First-principles data

At the scalar-relativistic r²SCAN level, a neutral He atom interacting with a neutral Lu atom in vacuum (lowest of the calculated electronic states) shows an energy of the second-lowest electron configuration found relative to the lowest at r = 0.1 Å of 0.08 eV, an energy of the second-lowest electron configuration found relative to the lowest at r = 0.125 Å of 0.11 eV, an energy of the second-lowest electron configuration found relative to the lowest at r = 0.15 Å of 0.14 eV, an energy of the second-lowest electron configuration found relative to the lowest at r = 0.2 Å of 0.23 eV, an energy of the second-lowest electron configuration found relative to the lowest at r = 0.25 Å of 0.37 eV and an energy of the second-lowest electron configuration found relative to the lowest at r = 0.3 Å of 0.54 eV.
At the scalar-relativistic r²SCAN level, a pair of neutral Be atoms in vacuum (lowest of the calculated electronic states) shows an energy of the second-lowest electron configuration found relative to the lowest at r = 0.5 Å of 0.94 eV, an energy of the second-lowest electron configuration found relative to the lowest at r = 0.6 Å of 0.76 eV, an energy of the second-lowest electron configuration found relative to the lowest at r = 0.7 Å of 0.78 eV, an energy of the second-lowest electron configuration found relative to the lowest at r = 0.8 Å of 0.98 eV, an energy of the second-lowest electron configuration found relative to the lowest at r = 1.2 Å of 0.99 eV and an energy of the second-lowest electron configuration found relative to the lowest at r = 1.3 Å of 0.44 eV.
According to scalar-relativistic r²SCAN, an isolated pair of neutral Co and Sb atoms (lowest electronic state found) has an energy of the second-lowest electron configuration found relative to the lowest at r = 1.2 Å of 1 eV, an energy of the second-lowest electron configuration found relative to the lowest at r = 1.3 Å of 0.10 eV, an energy of the second-lowest electron configuration found relative to the lowest at r = 1.4 Å of 0.03 eV, an energy of the second-lowest electron configuration found relative to the lowest at r = 1.5 Å of 0.17 eV, an energy of the second-lowest electron configuration found relative to the lowest at r = 1.6 Å of 0.02 eV and an energy of the second-lowest electron configuration found relative to the lowest at r = 1.8 Å of 0.05 eV.
At the scalar-relativistic r²SCAN level, a neutral Sn atom interacting with a neutral Tl atom in vacuum (lowest of the calculated electronic states) shows an energy of the second-lowest electron configuration found relative to the lowest at r = 0.4 Å of 0.59 eV, an energy of the second-lowest electron configuration found relative to the lowest at r = 0.45 Å of 0.64 eV, an energy of the second-lowest electron configuration found relative to the lowest at r = 0.5 Å of 0.19 eV, an energy of the second-lowest electron configuration found relative to the lowest at r = 0.6 Å of 0.09 eV, an energy of the second-lowest electron configuration found relative to the lowest at r = 0.8 Å of 0.03 eV and an energy of the second-lowest electron configuration found relative to the lowest at r = 0.9 Å of 0.62 eV.
At the scalar-relativistic r²SCAN level, a neutral Al atom interacting with a neutral Kr atom in vacuum (lowest of the calculated electronic states) shows an energy of the second-lowest electron configuration found relative to the lowest at r = 3 Å of 0.60 eV and an energy of the second-lowest electron configuration found relative to the lowest at r = 3.25 Å of 0.37 eV.
At the scalar-relativistic r²SCAN level, a neutral Al atom interacting with a neutral Y atom in vacuum (lowest of the calculated electronic states) shows an energy of the second-lowest electron configuration found relative to the lowest at r = 0.5 Å of 0.67 eV, an energy of the second-lowest electron configuration found relative to the lowest at r = 0.6 Å of 0.95 eV, an energy of the second-lowest electron configuration found relative to the lowest at r = 0.7 Å of 0.99 eV, an energy of the second-lowest electron configuration found relative to the lowest at r = 0.8 Å of 0.26 eV, an energy of the second-lowest electron configuration found relative to the lowest at r = 0.9 Å of 0.75 eV and an energy of the second-lowest electron configuration found relative to the lowest at r = 1.1 Å of 0.48 eV.
At the scalar-relativistic r²SCAN level, a neutral H atom interacting with a neutral Re atom in vacuum (lowest of the calculated electronic states) shows an energy of the second-lowest electron configuration found relative to the lowest at r = 0.7 Å of 0.71 eV, an energy of the second-lowest electron configuration found relative to the lowest at r = 0.8 Å of 0.64 eV, an energy of the second-lowest electron configuration found relative to the lowest at r = 0.9 Å of 0.58 eV, an energy of the second-lowest electron configuration found relative to the lowest at r = 1 Å of 0.55 eV, an energy of the second-lowest electron configuration found relative to the lowest at r = 1.1 Å of 0.52 eV and an energy of the second-lowest electron configuration found relative to the lowest at r = 1.2 Å of 0.50 eV.
According to scalar-relativistic r²SCAN, an isolated pair of neutral Zr and Xe atoms (lowest electronic state found) has an energy of the second-lowest electron configuration found relative to the lowest at r = 2.2 Å of 0.12 eV, an energy of the second-lowest electron configuration found relative to the lowest at r = 2.4 Å of 0.28 eV, an energy of the second-lowest electron configuration found relative to the lowest at r = 2.6 Å of 0.29 eV, an energy of the second-lowest electron configuration found relative to the lowest at r = 2.8 Å of 0.26 eV, an energy of the second-lowest electron configuration found relative to the lowest at r = 3 Å of 0.21 eV and an energy of the second-lowest electron configuration found relative to the lowest at r = 3.25 Å of 0.15 eV.
According to scalar-relativistic r²SCAN, a neutral K atom interacting with a neutral Sc atom in vacuum (lowest of the calculated electronic states) has an energy of the second-lowest electron configuration found relative to the lowest at r = 2.2 Å of 0.46 eV, an energy of the second-lowest electron configuration found relative to the lowest at r = 2.4 Å of 0.43 eV, an energy of the second-lowest electron configuration found relative to the lowest at r = 2.6 Å of 0.36 eV and an energy of the second-lowest electron configuration found relative to the lowest at r = 2.8 Å of 0.28 eV.
At the scalar-relativistic r²SCAN level, an isolated pair of neutral Kr and Rb atoms (lowest electronic state found) shows an energy of the second-lowest electron configuration found relative to the lowest at r = 0.35 Å of 0.97 eV, an energy of the second-lowest electron configuration found relative to the lowest at r = 0.45 Å of 0.80 eV, an energy of the second-lowest electron configuration found relative to the lowest at r = 0.5 Å of 0.45 eV, an energy of the second-lowest electron configuration found relative to the lowest at r = 0.9 Å of 0.33 eV, an energy of the second-lowest electron configuration found relative to the lowest at r = 1 Å of 0.56 eV and an energy of the second-lowest electron configuration found relative to the lowest at r = 1.2 Å of 0.45 eV.
At the scalar-relativistic r²SCAN level, a neutral Ne atom interacting with a neutral Se atom in vacuum (lowest of the calculated electronic states) shows an energy of the second-lowest electron configuration found relative to the lowest at r = 2.8 Å of 0.13 eV and an energy of the second-lowest electron configuration found relative to the lowest at r = 3 Å of 0.07 eV.
At the scalar-relativistic r²SCAN level, a neutral Ne atom interacting with a neutral Sn atom in vacuum (lowest of the calculated electronic states) shows an energy of the second-lowest electron configuration found relative to the lowest at r = 0.4 Å of 0.28 eV, an energy of the second-lowest electron configuration found relative to the lowest at r = 0.45 Å of 0.53 eV, an energy of the second-lowest electron configuration found relative to the lowest at r = 0.8 Å of 0.63 eV, an energy of the second-lowest electron configuration found relative to the lowest at r = 0.9 Å of 0.08 eV, an energy of the second-lowest electron configuration found relative to the lowest at r = 2.4 Å of 0.69 eV and an energy of the second-lowest electron configuration found relative to the lowest at r = 2.6 Å of 0.45 eV.
At the scalar-relativistic r²SCAN level, a neutral Sc atom interacting with a neutral Ag atom in vacuum (lowest of the calculated electronic states) shows an energy of the second-lowest electron configuration found relative to the lowest at r = 0.45 Å of 0.43 eV, an energy of the second-lowest electron configuration found relative to the lowest at r = 0.5 Å of 0.33 eV, an energy of the second-lowest electron configuration found relative to the lowest at r = 0.6 Å of 0.10 eV, an energy of the second-lowest electron configuration found relative to the lowest at r = 0.7 Å of 0.86 eV, an energy of the second-lowest electron configuration found relative to the lowest at r = 1.1 Å of 0.61 eV and an energy of the second-lowest electron configuration found relative to the lowest at r = 1.2 Å of 0.20 eV.
According to scalar-relativistic r²SCAN, a pair of neutral Zr atoms in vacuum (lowest of the calculated electronic states) has an energy of the second-lowest electron configuration found relative to the lowest at r = 0.3 Å of 0.83 eV, an energy of the second-lowest electron configuration found relative to the lowest at r = 0.4 Å of 0.21 eV, an energy of the second-lowest electron configuration found relative to the lowest at r = 1 Å of 0.33 eV, an energy of the second-lowest electron configuration found relative to the lowest at r = 1.2 Å of 0.01 eV, an energy of the second-lowest electron configuration found relative to the lowest at r = 1.3 Å of 0.16 eV and an energy of the second-lowest electron configuration found relative to the lowest at r = 1.4 Å of 0.56 eV.
According to scalar-relativistic r²SCAN, a neutral Al atom interacting with a neutral Nb atom in vacuum (lowest of the calculated electronic states) has an energy of the second-lowest electron configuration found relative to the lowest at r = 0.2 Å of 0.21 eV, an energy of the second-lowest electron configuration found relative to the lowest at r = 0.45 Å of 0.92 eV, an energy of the second-lowest electron configuration found relative to the lowest at r = 0.5 Å of 0.76 eV, an energy of the second-lowest electron configuration found relative to the lowest at r = 0.9 Å of 0.79 eV, an energy of the second-lowest electron configuration found relative to the lowest at r = 1 Å of 0.05 eV and an energy of the second-lowest electron configuration found relative to the lowest at r = 1.1 Å of 0.77 eV.
According to scalar-relativistic r²SCAN, a neutral Au atom interacting with a neutral Tl atom in vacuum (lowest of the calculated electronic states) has an energy of the second-lowest electron configuration found relative to the lowest at r = 1.6 Å of 0.35 eV.
According to scalar-relativistic r²SCAN, a neutral Na atom interacting with a neutral Pt atom in vacuum (lowest of the calculated electronic states) has an energy of the second-lowest electron configuration found relative to the lowest at r = 0.3 Å of 0.30 eV, an energy of the second-lowest electron configuration found relative to the lowest at r = 0.35 Å of 0.79 eV, an energy of the second-lowest electron configuration found relative to the lowest at r = 0.4 Å of 0.20 eV, an energy of the second-lowest electron configuration found relative to the lowest at r = 0.6 Å of 0.61 eV, an energy of the second-lowest electron configuration found relative to the lowest at r = 0.7 Å of 0.11 eV and an energy of the second-lowest electron configuration found relative to the lowest at r = 0.8 Å of 0.39 eV.
At the scalar-relativistic r²SCAN level, an isolated pair of neutral Ru and Ir atoms (lowest electronic state found) shows an energy of the second-lowest electron configuration found relative to the lowest at r = 0.9 Å of 0.07 eV, an energy of the second-lowest electron configuration found relative to the lowest at r = 1 Å of 0.13 eV, an energy of the second-lowest electron configuration found relative to the lowest at r = 1.1 Å of 0.12 eV, an energy of the second-lowest electron configuration found relative to the lowest at r = 1.2 Å of 0.53 eV, an energy of the second-lowest electron configuration found relative to the lowest at r = 1.3 Å of 0.85 eV and an energy of the second-lowest electron configuration found relative to the lowest at r = 1.6 Å of 0.64 eV.
At the scalar-relativistic r²SCAN level, a neutral K atom interacting with a neutral Cr atom in vacuum (lowest of the calculated electronic states) shows an energy of the second-lowest electron configuration found relative to the lowest at r = 0.7 Å of 0.09 eV, an energy of the second-lowest electron configuration found relative to the lowest at r = 0.8 Å of 0.99 eV, an energy of the second-lowest electron configuration found relative to the lowest at r = 0.9 Å of 0.17 eV, an energy of the second-lowest electron configuration found relative to the lowest at r = 1 Å of 0.56 eV, an energy of the second-lowest electron configuration found relative to the lowest at r = 1.1 Å of 0.11 eV and an energy of the second-lowest electron configuration found relative to the lowest at r = 1.2 Å of 0.17 eV.
According to scalar-relativistic r²SCAN, a neutral Ar atom interacting with a neutral Os atom in vacuum (lowest of the calculated electronic states) has an energy of the second-lowest electron configuration found relative to the lowest at r = 0.9 Å of 0.28 eV, an energy of the second-lowest electron configuration found relative to the lowest at r = 1 Å of 0.66 eV, an energy of the second-lowest electron configuration found relative to the lowest at r = 1.4 Å of 0.67 eV, an energy of the second-lowest electron configuration found relative to the lowest at r = 1.5 Å of 0.17 eV, an energy of the second-lowest electron configuration found relative to the lowest at r = 1.6 Å of 0.01 eV and an energy of the second-lowest electron configuration found relative to the lowest at r = 2 Å of 0.14 eV.
At the scalar-relativistic r²SCAN level, a neutral Fe atom interacting with a neutral Se atom in vacuum (lowest of the calculated electronic states) shows an energy of the second-lowest electron configuration found relative to the lowest at r = 1.3 Å of 0.02 eV, an energy of the second-lowest electron configuration found relative to the lowest at r = 1.4 Å of 0.02 eV, an energy of the second-lowest electron configuration found relative to the lowest at r = 1.5 Å of 0.07 eV, an energy of the second-lowest electron configuration found relative to the lowest at r = 1.8 Å of 0.08 eV and an energy of the second-lowest electron configuration found relative to the lowest at r = 2 Å of 0.05 eV.
According to scalar-relativistic r²SCAN, a neutral Be atom interacting with a neutral Na atom in vacuum (lowest of the calculated electronic states) has an energy of the second-lowest electron configuration found relative to the lowest at r = 0.6 Å of 0.19 eV, an energy of the second-lowest electron configuration found relative to the lowest at r = 0.7 Å of 0.15 eV, an energy of the second-lowest electron configuration found relative to the lowest at r = 0.8 Å of 0.49 eV, an energy of the second-lowest electron configuration found relative to the lowest at r = 0.9 Å of 0.77 eV, an energy of the second-lowest electron configuration found relative to the lowest at r = 1 Å of 0.92 eV and an energy of the second-lowest electron configuration found relative to the lowest at r = 1.1 Å of 0.75 eV.
According to scalar-relativistic r²SCAN, an isolated pair of neutral Sb and Hf atoms (lowest electronic state found) has an energy of the second-lowest electron configuration found relative to the lowest at r = 0.4 Å of 0.23 eV, an energy of the second-lowest electron configuration found relative to the lowest at r = 0.6 Å of 0.30 eV, an energy of the second-lowest electron configuration found relative to the lowest at r = 0.7 Å of 0.93 eV, an energy of the second-lowest electron configuration found relative to the lowest at r = 0.8 Å of 0.01 eV, an energy of the second-lowest electron configuration found relative to the lowest at r = 0.9 Å of 0.85 eV and an energy of the second-lowest electron configuration found relative to the lowest at r = 1 Å of 0.47 eV.
According to scalar-relativistic r²SCAN, a neutral Zn atom interacting with a neutral I atom in vacuum (lowest of the calculated electronic states) has an energy of the second-lowest electron configuration found relative to the lowest at r = 0.45 Å of 0.13 eV, an energy of the second-lowest electron configuration found relative to the lowest at r = 0.5 Å of 0.76 eV, an energy of the second-lowest electron configuration found relative to the lowest at r = 0.6 Å of 0.61 eV and an energy of the second-lowest electron configuration found relative to the lowest at r = 0.7 Å of 0.46 eV.